Formula	Symmetry	System	Theory	Result
In3GaTeSe3	Pm	(001)-plane biaxial strain: -2.25%	r²SCAN+D3(BJ)	hole eff. mass (directional harmonic avg.) 0.293 mₑ; ΔE vs. the undeformed cell 8.551 meV atom⁻¹; mean in-plane stress (negative in compression) -2.080 GPa
LuS	F-43m	-	PBE+D3	DOS within ~0.2 eV of E_F 0.479 states/eV per atom; mean carrier speed at the Fermi energy 6.067 10⁵ m/s; G_VRH 15.97 GPa; modulus of elasticity (Hill average) 44.45 GPa; total energy with respect to the NaCl-type structure 419.8 meV atom⁻¹